DFT results

1. hexagonal FeInO3: r2SCAN+U phonon cut-off frequency ν_max 664 cm^-1, mean vibrational frequency 346 cm^-1, Debye temperature ΘD based on the mean phonon frequency ⟨ω⟩ 665 K, largest phonon DOS gap 0 cm^-1, zero-point energy (ZPE) 64.4 meV per atom, isochoric specific heat capacity (298 K) 0.444 J/(g K)